DFT results

When an O atom (bonded to 1 In, 2 Ga and 1 Zn; 3.98 Å from the defect) at an O vacancy (charge 0; the missing O was bonded to 2 In and 2 Zn; nearest metals In at 1.8 Å, In at 2.2 Å, Zn at 2.5 Å and Zn at 2.6 Å) in low-density amorphous structure of InGaZnO<sub>4</sub> at 5.24 grams per cubic centimetre is calculated with r²SCAN (remark: such values missed their lab check; a learned potential made the glass), the C_Q (e²qQ/h) of ¹⁷O is -2.36 MHz and the quadrupole asymmetry parameter η is 0.86.